Simulation summary

(101) surface of α-cristobalite SiO<sub>2</sub> at a coverage of 4.9 OCH<sub>3</sub> nm⁻², reaction OMe* + MoOCl4 → MoOCl4(OMe)* (bound by one of its O in the place of that OMe), 1.63 nm² slab cell, gas phase at 10 Pa | transition-state theory on optB88-vdW//r2SCAN+rVV10 (remark: r2SCAN+rVV10 missed its lab check on sticking probabilities; an unconfirmed saddle; with estimated vibrations) | Arrhenius activation energy of the reaction from the adsorbed state (250 °C) 1.22 eV | log10 of the rate constant of the reaction from the adsorbed state in s⁻¹ (250 °C) 0.1 | log10 of the reverse rate constant in s⁻¹ (250 °C) 2.5 | log10 of the forward rate per site in s⁻¹, ignoring the reverse reaction (250 °C) -6.7
bare (100) face of TiN, reaction [C6H6N]* + Mo(MeCp)(CO)2(NO) → [C6H6N]Mo(MeCp)(CO)(NO)* + CO (Mo(MeCp)(CO)2(NO) = dicarbonyl(methylcyclopentadienyl)(nitrosyl)molybdenum) at a full inhibitor layer of aniline (bound by aniline → C6H6N* + ½ H2; 4.5 per nm²), less one molecule per cell,, 1.78 nm² of surface per supercell | optB88-vdW//r2SCAN+rVV10 (remark: not checked against measurements; from a constrained structure, not a true saddle) | transition-state energy (relative to the separated reactants) 0.73 eV
HfO<sub>2</sub>(-111) (monoclinic, hydroxylated, terminal OH 2.3/nm², bridging OH 2.3/nm²), reaction O-H* + Hf(NMe2)4 → O-Hf(NMe2)3* + HNMe2 (Hf(NMe2)4 = tetrakis(dimethylamido)hafnium) at a full inhibitor layer of aniline (bound by aniline + OH* → C6H6N* + H2O; 4.6 per nm²), less one molecule per cell,, 1.31 nm² slab cell, gas phase at 10 Pa | transition-state theory on r2SCAN+rVV10 (remark: not checked against measurements; a higher saddle may lie on the way; from a constrained structure, not a true saddle; with estimated vibrations) | log10 of the net rate per site in s⁻¹, ignoring competing reactions (150 °C) -42.0 | log10 of the net rate per site in s⁻¹, ignoring competing reactions (250 °C) -35.6 | log10 of the net rate per site in s⁻¹, ignoring competing reactions (350 °C) -31.3
bare Ru(0001), bis(ethylcyclopentadienyl)ruthenium adsorbed on a full inhibitor layer of (tert-butyl)(dimethylamino)dimethylsilane (bound by SiMe2(tBu)(NMe2) → SiC8H20N* + ½ H2; 1.9 per nm²), less one molecule per cell,, 1.57 nm² cell | r2SCAN+rVV10 (remark: the inhibitors move aside, over an unknown barrier) | shortest distance from the molecule's C to the surface's Ru 2.14 Å | shortest distance from the molecule's Ru to the surface's Ru 2.46 Å | height of the precursor's Ru above the undisturbed layer's top heavy atom -3.6 Å | net Bader charge of the adsorbed molecule -0.57 e
bare Cu(111), reaction Hf(MeCp)2Me2 → Hf(MeCp)2Me* + Me* (Hf(MeCp)2Me2 = dimethylbis(methylcyclopentadienyl)hafnium), 1.48 nm² cell, gas at 10 Pa | transition-state theory on r2SCAN+rVV10 (remark: this method missed its lab check on sticking probabilities; the product can fall back, so it assumes a further step that takes 1 s) | log10 of the net rate per site in s⁻¹, ignoring competing reactions (150 °C) -1.2 | log10 of the net rate per site in s⁻¹, ignoring competing reactions (250 °C) -3.3 | log10 of the net rate per site in s⁻¹, ignoring competing reactions (350 °C) -5.0 | log10 of the net rate per site in s⁻¹, ignoring competing reactions (450 °C) -6.3
clean tungsten (110) surface, reaction Hf(MeCp)2Me2 → C14H19Hf* + H* (by C-H scission; Hf(MeCp)2Me2 = dimethylbis(methylcyclopentadienyl)hafnium) at a full inhibitor layer of butanethiol (bound by BuSH → C4H9S* + ½ H2; 6.1 per nm²), less one molecule per cell,, 1.48 nm² of surface per supercell | optB88-vdW//r2SCAN+rVV10 (remark: not checked against measurements; the reference layer relaxed to a lower form) | transition-state energy (relative to the separated reactants) 1.60 eV | activation barrier (from the adsorbed state) 2.51 eV | shift of the transition-state energy by the inhibitor (inhibited less uninhibited surface, each at its best site) 3.26 eV